Q: What does DD-RSH-CAM give for Mn_In in indium monoantimonide (remark: this charge state isn't settled)?
A: The nearest-neighbour distance d_NN of Mn (neighbour: Sb), charge -1 is 2.76 Å and the off-center distance of the Mn dopant, charge state -1 is 0.09 Å.

Task: estimate the r2SCAN+rVV10 result for Mn_Ga in tetragonal ordered Ga0.5Al0.5Sb (space group P-4m2, tetragonal) (alloy with ordered site occupancies).
Answer: nearest-neighbour distance d_NN of Mn (neighbour: Sb), charge 0 2.66 Å, off-center distance of the Mn dopant, charge state 0 0.02 Å, nearest-neighbour distance d_NN of Mn (neighbour: Sb), charge -1 2.68 Å and off-center distance of the Mn dopant, charge state -1 0.02 Å